## Ge2BiSb3Te8 (Cm), sheet, 1 layer
PBEsol results
remark: doubtful
CBM depth below vacuum: 4.28 eV

## VW (No. 65)
SevenNet-0 (machine-learned potential) results
volume: 14.9 Å³/atom

## L12 Pd₃Au
PET-OMat-S (machine-learned potential) results
Debye temperature from elastic constants: 224.8 K

## TlAlBr₄ (No. 12), 2D sheet, 1 ML
vdW-DF-cx results
CBM depth below vacuum: 3.58 eV

## (110)-oriented WAlAs surface (No. 107), 4.6 Å thick
PBE results
remark: doubtful: it includes the strain energy of another functional's geometry
γ_surf: 1.53 J m-2

## (001)-oriented rock-salt CrTe surface, 8.6 Å thick
PBE results
DOS within ~0.2 eV of EF: 0.367 states/eV per atom
spin polarisation near the Fermi level: 97.03 %
largest local magnetic moment (spin contribution): 3.790 Bohr magnetons

## (010)-oriented Cd₃Zn₂S₅ surface (No. 8), 8.1 Å thick
r2SCAN+D3(BJ) results
ionization energy: 6.30 eV

## (100)-oriented Hg₂ZnTeS₂ surface (No. 44), 6.4 Å thick
PBE results
calculated direct band gap: 1.184 eV

## L10 FeNi (P4/mmm), (110) surface, 7.0 Å film
PBEsol results
net magnetic moment μ: 1.70 Bohr magnetons per atom

## GeSi₂ (No. 156), Si-site As (As_Si) (next to 4 Si), 1 of 16 replaced
PBE results
remark: doubtful: the moment doesn't fit the electron count, so bands are partly filled on this k-mesh
calculated HOMO-LUMO gap: 0.000 eV

## Ge3Sn3N8 (R-3m), Al substituting for Sn, 1 in 6
r²SCAN results
M_tot per cell: 0.971 Bohr magnetons
largest local magnetic moment (spin contribution): 0.122 Bohr magnetons

## Li2TaNbO6 (R3), Pb substituting for Li (site 1 of 2), 1 in 8
PBE results
M_tot per cell: 1 Bohr magnetons
largest local magnetic moment (spin contribution): 0.218 Bohr magnetons